Computed values

According to r²SCAN+D3(BJ), VMoNbS₆ in Cm, No. 8 (under biaxial strain of -2% in the (001) plane) (remark: without LO-TO splitting) has a highest optical phonon frequency at Γ of 448 1/cm.